{"formula": "4H-silicon carbide", "case": "vanadium-on-Si substitution complexed with a C vacancy, on the hexagonal site of C and the quasi-cubic site of Si, net spin 1 μB at charge +2 and 2 μB at charge +1, in a metastable form at charge +1", "xc": "HISS", "remark": "such values missed their lab check", "vertical optical emission energy, conduction band to defect, charge +2 before capture [eV]": 2.80, "vertical optical transition energy for electron ionization at q = +1 [eV]": 3.64, "Franck-Condon photoionization energy for hole release from charge +2 [eV]": 0.88}
{"formula": "Si₂CN₄ (silicon carbodiimide nitride)", "sg": "Aea2", "case": "Ga-on-C substitution", "xc": "HSE", "remark": "not checked against measurements", "E_ZPL (electron capture, initial charge 0) [eV]": 4.16, "relaxation energy E_rel (electron capture, initial charge 0) [eV]": 0.80, "average vibrational quantum for electron capture by a centre of charge 0 [meV]": 88, "Huang–Rhys factor (lower bound) for electron capture in the 0 charge state": 9.2, "classical electron capture barrier for charge state 0 [eV]": 3.51, "Eem (radiative e⁻ capture, initial charge 0) [eV]": 3.36}
{"formula": "fluorinated wurtzite ZnO(0001), with 5.6 bridging F per nm²", "case": "surface Zn atom (bonded to 3 O and F; 1.2 Å below the adsorbate-free surface's top heavy atom; one of 4 alike) beside reacted acetic acid (split into C2H3O2 (on Zn) and H (on F)), coverage 0.92 per nm²", "xc": "r2SCAN ΔSCF on r2SCAN+rVV10 geometries", "remark": "its lab check passed, but had no case like this; the slab has an unscreened polarization field; the slab's own field lowers the top's lines by roughly 0.2 eV against the substrate's; other products may be lower", "zinc 2p3/2 core-electron binding energy shift (ΔCEBE) from the same level in the substrate [eV]": 0.46, "initial-state component of the Zn 2p3/2 binding energy shift with respect to the substrate line [eV]": 0.07}
{"formula": "hydroxylated α-Al2O3(0001), with 15.3 bridging OH per nm²", "case": "surface O atom (bonded to 2 Al, and to Si of the adsorbate; level with the adsorbate-free surface's top heavy atom; one of 3 alike) beside the adsorbed product of the step O-H* + (O)2SiHCl* → (O)3SiH* + HCl (earlier: SiHCl3 binds at O-H and loses Cl as HCl, then the grafted group loses Cl as HCl to another O-H), coverage 0.73 per nm²", "xc": "HSE06 ΔSCF on r2SCAN+rVV10 geometries", "remark": "its lab check passed, but had no case like this; the product may have lower forms", "binding energy Eb of the oxygen 1s level with respect to the vacuum level of the surface without adsorbates (calibrated to one measured line) [eV]": 534.87, "oxygen 1s core-electron binding energy shift (ΔCEBE) from the same level in the substrate [eV]": 0.72}
{"formula": "amorphous multicomponent oxide with In, Ga and Zn cations in a mole ratio of 2:3:1", "case": "Ga atom (neighbours O at 1.81, 1.87 and 1.89 Å; H at 1.61 Å; nearest metal Zn at 3.01 Å; 1.61 Å from the defect) at an O vacancy holding one H (charge +1; as H on metal; the missing O was bonded to 2 In, 1 Ga and 1 Zn; nearest metals Ga at 2.1 Å, In at 2.2 Å, Zn at 2.3 Å, In at 2.9 Å and Ga at 3.5 Å)", "xc": "r²SCAN", "remark": "not checked against measurements; a learned potential made the glass; without the cell's charged background, about 0.2 eV higher per unit of positive charge; with the core hole its sign may differ", "ΔEB(Ga 1s, initial state) with respect to the pristine-film Ga average [eV]": -0.44, "initial-state ΔBE(Ga 1s) vs. the same atom without the defect [eV]": 0.07}
{"formula": "aqueous-phase Si–C bond cleavage by H2O in a SiF₃-CH₃ cluster model of low-k organosilicate glass", "case": "1 further explicit water, in pure water, associative path", "xc": "PBE0-D3(BJ)/SMD//B3LYP-D4", "remark": "this method missed its lab check", "Gibbs free energy of activation ΔG‡ at 25 °C for the greatest climb from the reactants or any previously reached minimum [kJ mol⁻¹]": 157.9, "log10 of the Eyring rate constant per bond (s⁻¹) in pure water at 25 °C": -14.9}
{"formula": "Al-site Ag at the symmetric tilt grain boundary with (112) boundary plane and [11̄0] tilt axis in θ-CuAl₂", "case": "substituting on the most compressed Al site, one solute atom per 0.83 nm²", "xc": "r²SCAN", "remark": "not checked against measurements", "segregation energy relative to a substitutional site in bulk CuAl₂ (negative = favorable segregation) [eV]": -0.37}
{"formula": "monoclinic HfO2", "sg": "P21/c", "case": "Ta on Hf's site next to interstitial H, net spin 1 μB at charge -1 and 2 μB at charge -2, in a metastable form at charge -1", "xc": "DD-r2SCAN", "remark": "the pair isn't bound at some charges; such values missed their lab check", "vertical optical transition energy for electron ionization at q = -2 [eV]": 1.80}
{"formula": "Ir(EtCp)(CO)2 adsorbed on Ir(111) precovered with 5.6 CO per nm²", "case": "1.61 nm² cell", "xc": "RPBE//rev-vdW-DF2", "remark": "the same calculation in rev-vdW-DF2 missed its lab check on clean surfaces; an adsorbate's ring lies on the surface, and has nearly left its metal; it binds differently on the clean surface", "shift in adsorption energy vs. the clean surface (positive if weaker) [eV]": 1.38}
{"formula": "C (carbon)", "sg": "Fd3̄m", "case": "O_i at the Lomer dislocation, Burgers vector 1/2⟨110⟩, line along ⟨110⟩, glide plane (001), core structure: 5/7 ring, one defect per 10.1 Å of line", "xc": "r²SCAN", "remark": "the crystal between the cell's cores is strongly sheared", "nearest-neighbor distance of O in bulk, q = 0 [Å]": 1.27, "Löwdin atomic charge on O in the bulk (q = 0) [e]": -0.30, "defect-induced volume change upon relaxation in the bulk, charge 0 [Å^3]": 10.0}
{"formula": "indium gallium oxide (amorphous, 1 In per 2 Ga)", "case": "O atom (bonded to 1 In and 2 Ga; 3.65 Å from the defect) at an O vacancy (charge +2; the missing O was bonded to 2 In and 1 Ga; nearest metals Ga at 2.0 Å, In at 2.1 Å, In at 2.5 Å, In at 3.0 Å and In at 3.2 Å)", "xc": "HSE06 on r2SCAN geometries", "remark": "such values missed their lab check; a learned potential made the glass", "oxygen-17 quadrupolar coupling C_Q [MHz]": 7.06}
{"formula": "fifth intermediate in the aqueous cleavage of the Si-N bond of Si(NH2)2(OH)-NHSiH3 (a cluster model of silicon nitride) by H3PO4", "case": "6 further explicit waters, etchant at 1 mol/L, associative path; at this point: adduct", "xc": "B3LYP-D4/C-PCM", "Si(central)–N(leaving) bond length [Å]": 1.968}
{"formula": "polar Pca2_1 Hf₀.₅Zr₀.₅O₂(001) slab between the (110) faces of two tungsten electrodes shorted together", "case": "8 cation planes thick, ordered alloy, bcc W strained to fit the film, abrupt single-domain model, polarization counted from cubic fluorite, with Sr in place of all the outermost cations and 1 O removed for each outermost cation at its top interface, at the bottom electrode", "xc": "r2SCAN+rVV10", "remark": "this method missed its lab check; includes any change in the interface's bonding", "change in electron Schottky barrier height on polarization reversal (P away from minus toward the electrode) [eV]": -0.18, "effective electrode screening length (λ_eff) [Å]": -0.012}
{"formula": "Ti (titanium)", "sg": "P6₃/mmc", "case": "Ni diffusion by exchange with a vacancy, on Ti's site, paired with a vacancy of Ti", "xc": "optB86b-vdW on r2SCAN geometries", "remark": "not checked against measurements", "vacancy–solute binding energy, positive for attraction [eV]": 0.08}
{"formula": "reactant complex of the gas-phase protolysis SiH(N(CH3)2)3 + HCOOH → SiH(N(CH3)2)2(OCHO) + HN(CH3)2", "case": "singlet", "xc": "ωB97X-D3(BJ)", "Si–N distance (bond broken in the reaction) [Å]": 1.75, "Mayer bond order (MBO) of the Si–N bond cleaved during the reaction": 0.99, "H–O distance (bond broken in the reaction) [Å]": 1.01, "Mayer bond order (MBO) of the H–O bond cleaved during the reaction": 0.86, "Si-O bond distance (bond that forms during the reaction) [Å]": 3.57, "Mayer bond order of the Si–O bond formed in the reaction": 0.00}
{"formula": "diffusion of S along the boundary of a Σ7 (321)[1̄11] symmetric tilt bicrystal of fcc Rh", "xc": "GGA-PBEsol", "remark": "the same calculation in r2SCAN missed its lab check", "diffusion activation energy along [1̄11], including any defect formation [eV]": 1.63, "diffusion activation energy along [14̄5], including any defect formation [eV]": 2.13, "activation energy in the easiest direction minus the bulk value [eV]": -0.88, "activation energy in the easiest direction minus the bulk value, plus the segregation energy [eV]": -2.54}